| Crystal | Space group | Method | Result |
|---|---|---|---|
| SnInPt2Ba | P4/nmm | DFT (r2SCAN) | barium 5d density of states at the Fermi energy per eV per barium atom 0.41; platinum 5d density of states at the Fermi energy per eV per platinum atom 0.23; indium 5s density of states at the Fermi energy per eV per indium atom 0.097; indium 5p density of states at the Fermi energy per eV per indium atom 0.38; tin 5s density of states at the Fermi energy per eV per tin atom 0.037; tin 5p density of states at the Fermi energy per eV per tin atom 0.49 |
| Sn8AgSr4 | Pmm2 | DFT (r2SCAN) | strontium 4d density of states at the Fermi energy per eV per strontium atom 0.42; silver 4d density of states at the Fermi energy per eV per silver atom 0.060; tin 5s density of states at the Fermi energy per eV per tin atom 0.034; tin 5p density of states at the Fermi energy per eV per tin atom 0.56 |
| Ga3Ag2Ca | P6/mmm | DFT (r2SCAN) | calcium 3d density of states at the Fermi energy per eV per calcium atom 0.28; silver 4d density of states at the Fermi energy per eV per silver atom 0.054; gallium 4s density of states at the Fermi energy per eV per gallium atom 0.068; gallium 4p density of states at the Fermi energy per eV per gallium atom 0.29 |
| Ga3Rh2Ba2 | P2_1/c | DFT (r2SCAN) | barium 5d density of states at the Fermi energy per eV per barium atom 0.69; rhodium 4d density of states at the Fermi energy per eV per rhodium atom 0.44; gallium 4s density of states at the Fermi energy per eV per gallium atom 0.047; gallium 4p density of states at the Fermi energy per eV per gallium atom 0.56 |
| CrTa6C3S6 | C2/m | DFT (r2SCAN) | chromium 3d density of states at the Fermi energy per eV per chromium atom 0.70; tantalum 5d density of states at the Fermi energy per eV per tantalum atom 0.38; carbon 2p density of states at the Fermi energy per eV per carbon atom 0.054; sulfur 3p density of states at the Fermi energy per eV per sulfur atom 0.12 |
| Zn7Al | P-6m2 | DFT (r2SCAN) | zinc 3d density of states at the Fermi energy per eV per zinc atom 0.007; aluminum 3p density of states at the Fermi energy per eV per aluminum atom 0.23 |
| NdZn2 | Imma | DFT (r2SCAN) | neodymium 5d density of states at the Fermi energy per eV per neodymium atom 1.47; zinc 3d density of states at the Fermi energy per eV per zinc atom 0.014 |
| Sr2MgCu3Sn4 | P-4m2 | DFT (r2SCAN) | strontium 4d density of states at the Fermi energy per eV per strontium atom 0.30; copper 3d density of states at the Fermi energy per eV per copper atom 0.13; tin 5s density of states at the Fermi energy per eV per tin atom 0.051; tin 5p density of states at the Fermi energy per eV per tin atom 0.55 |
| Mg2Ga3 | P4/mbm | DFT (r2SCAN) | gallium 4s density of states at the Fermi energy per eV per gallium atom 0.080; gallium 4p density of states at the Fermi energy per eV per gallium atom 0.38 |
| TaTiCAs | P-3m1 | DFT (r2SCAN) | titanium 3d density of states at the Fermi energy per eV per titanium atom 0.44; tantalum 5d density of states at the Fermi energy per eV per tantalum atom 0.18; carbon 2p density of states at the Fermi energy per eV per carbon atom 0.030; arsenic 4s density of states at the Fermi energy per eV per arsenic atom 0.006; arsenic 4p density of states at the Fermi energy per eV per arsenic atom 0.060 |
| SnIrNiSc | F-43m | DFT (r2SCAN) | scandium 3d density of states at the Fermi energy per eV per scandium atom 0.25; nickel 3d density of states at the Fermi energy per eV per nickel atom 0.70; iridium 5d density of states at the Fermi energy per eV per iridium atom 0.46; tin 5s density of states at the Fermi energy per eV per tin atom 0.038; tin 5p density of states at the Fermi energy per eV per tin atom 0.22 |
| La4Ge3 | I-43d | DFT (r2SCAN) | lanthanum 5d density of states at the Fermi energy per eV per lanthanum atom 0.033; lanthanum 4f density of states at the Fermi energy per eV per lanthanum atom 0.003; germanium 4s density of states at the Fermi energy per eV per germanium atom 0.001; germanium 4p density of states at the Fermi energy per eV per germanium atom 0.009 |
| AlTaNi2 | Fm-3m | DFT (r2SCAN) | nickel 3d density of states at the Fermi energy per eV per nickel atom 0.52; tantalum 5d density of states at the Fermi energy per eV per tantalum atom 0.66; aluminum 3p density of states at the Fermi energy per eV per aluminum atom 0.21 |
| GaRh6Ti5 | Immm | DFT (r2SCAN) | titanium 3d density of states at the Fermi energy per eV per titanium atom 0.94; rhodium 4d density of states at the Fermi energy per eV per rhodium atom 0.29; gallium 4s density of states at the Fermi energy per eV per gallium atom 0.064; gallium 4p density of states at the Fermi energy per eV per gallium atom 0.41 |
| W5Nb4 | I4/mmm | DFT (r2SCAN) | niobium 4d density of states at the Fermi energy per eV per niobium atom 0.49; tungsten 5d density of states at the Fermi energy per eV per tungsten atom 0.36 |
| Eu7Au3 | P63mc | DFT (r2SCAN) | europium 5d density of states at the Fermi energy per eV per europium atom 0.99; europium 4f density of states at the Fermi energy per eV per europium atom 0.30; gold 5d density of states at the Fermi energy per eV per gold atom 0.062 |
| Fe3Cr | Cmmm | DFT (r2SCAN) | chromium 3d density of states at the Fermi energy per eV per chromium atom 0.90; iron 3d density of states at the Fermi energy per eV per iron atom 0.42 |
| CuLa4Te3 | Cmmm | r²SCAN+rVV10 | lanthanum 5d density of states at the Fermi energy per eV per lanthanum atom 0.91; lanthanum 4f density of states at the Fermi energy per eV per lanthanum atom 0.10; copper 3d density of states at the Fermi energy per eV per copper atom 0.062; tellurium 5s density of states at the Fermi energy per eV per tellurium atom 0.005; tellurium 5p density of states at the Fermi energy per eV per tellurium atom 0.075 |
| Mn17Sc2C2 | C2/m | DFT (r2SCAN) | scandium 3d density of states at the Fermi energy per eV per scandium atom 0.67; manganese 3d density of states at the Fermi energy per eV per manganese atom 0.52; carbon 2p density of states at the Fermi energy per eV per carbon atom 0.12 |
| Pt2MgCa2 | C2/c | DFT (r2SCAN) | calcium 3d density of states at the Fermi energy per eV per calcium atom 0.26; platinum 5d density of states at the Fermi energy per eV per platinum atom 0.13 |
| EuOs2P2 | I4/mmm | DFT (r2SCAN) | europium 5d density of states at the Fermi energy per eV per europium atom 0.26; europium 4f density of states at the Fermi energy per eV per europium atom 0.59; osmium 5d density of states at the Fermi energy per eV per osmium atom 0.40; phosphorus 3p density of states at the Fermi energy per eV per phosphorus atom 0.20 |
| RuI2Br | Amm2 | r²SCAN+rVV10 | ruthenium 4d density of states at the Fermi energy per eV per ruthenium atom 0.29; iodine 5p density of states at the Fermi energy per eV per iodine atom 0.090; bromine 4p density of states at the Fermi energy per eV per bromine atom 0.066 |
| Ta2Co3Se8 | Pbam | DFT (r2SCAN) | cobalt 3d density of states at the Fermi energy per eV per cobalt atom 0.42; tantalum 5d density of states at the Fermi energy per eV per tantalum atom 0.30; selenium 4p density of states at the Fermi energy per eV per selenium atom 0.084 |
| InRh2Y5 | I4/mcm | DFT (r2SCAN) | yttrium 4d density of states at the Fermi energy per eV per yttrium atom 0.91; rhodium 4d density of states at the Fermi energy per eV per rhodium atom 0.31; indium 5s density of states at the Fermi energy per eV per indium atom 0.016; indium 5p density of states at the Fermi energy per eV per indium atom 0.58 |